{"compound": "otherwise H-covered Si(001)-2×1 with rebonded SB steps", "system": "reaction BH3(g) → BH2* + H* (dissociative adsorption) at two neighbouring rebonded atoms at a step's foot (bare Ge and bare Ge), 4.73 nm² cell", "method": "RPBE//r2SCAN+rVV10", "remark": "r2SCAN+rVV10 missed its lab check on barriers; a higher saddle may lie on the way; the saddle covers only a later part of the step; the saddle covers only part of the step", "reverse barrier [eV]": 0.37}
{"compound": "β-Si3N4(0001) with 6.0 OH and 6.0 NH per nm²", "system": "etch step (*N)2Si(OH)2 + H2O(g) → (*N)Si(OH)3 + *NH (H2O breaking the Si-N back bond; once the site has reacted with 1 H2O; the site also has a dative bond to *NH2), 1.50 nm² cell", "method": "rev-vdW-DF2//r2SCAN+rVV10", "remark": "r2SCAN+rVV10 missed its lab check on barriers; a higher saddle may lie on the way; includes the relief of any strain from the step before; other bonds change too; the surface is metastable, as it has a lower form", "reverse barrier [eV]": 2.02}
{"compound": "SiO2(101) surface in the α-cristobalite phase with a silanol number of 4.9 OH/nm² (single silanols)", "system": "etch step (*O)SiF3 + HF(g) + NH3(g) → *OH + NH3(g) + SiF4(g) (HF breaking the last Si-O back bond, with NH3 as the proton's relay), 1.63 nm² surface cell", "method": "rev-vdW-DF2//r2SCAN+rVV10", "remark": "r2SCAN+rVV10 missed its lab check on barriers; a barrierless path may exist; a higher saddle may lie on the way; a lower path may exist; the saddle covers only a later part of the step; the saddle covers only part of the step", "reverse barrier (from an intermediate) [eV]": 0.41}